- Mn5Ge3Br16 (Cm, No. 8): r2SCAN+U+rVV10 mean Bader basin volume (Mn) 12.4 Å³, mean Bader basin volume (Ge) 17.2 Å³, mean Bader basin volume (Br) 34.5 Å³
- In6SnCl8 (R-3): r2SCAN+rVV10 energy above hull 76 meV/atom, cohesive energy 2.99 eV/atom, density 3.87 g/cm³, formation energy with spin-orbit coupling -0.991 eV/atom
- AcAgMo2O8 (P-3m1): r2SCAN meta-GGA quadrupole coupling size (Mo) 0.712 MHz, highest NQR line (Mo) 0.214 MHz
- Na4Au2AsP (Amm2): r2SCAN meta-GGA volume 21.9 Å³ per atom
- C15H18O7 (P21): r2SCAN+rVV10 mean Bader charge (C) 0.40 e, mean Bader charge (H) 0.13 e, mean Bader charge (O) -1.18 e
- gallium(III) telluride (Ga2Te3) (Imm2, No. 44): r2SCAN+rVV10 electron mass (along a) 0.17 m_e, electron mass (along c) 0.24 m_e, electron mass (along b) 0.78 m_e [lab value: Ga2Te3 (α, cubic, F-43m): electron mass 0.39 m_e]
- NiPtIn4 (P4/mmm, No. 123): r2SCAN meta-GGA interband ε2 (0.5 eV) 57, interband ε2 (0.75 eV) 33, interband ε2 (1 eV) 17, interband ε2 (1.25 eV) 8.8, interband ε2 (1.5 eV) 6.7, interband ε2 (2 eV) 11
- Nd10S19 (P4_2/n, No. 86): r2SCAN meta-GGA electron mass (in the ab plane) 0.34 m_e, electron mass (along c) 0.65 m_e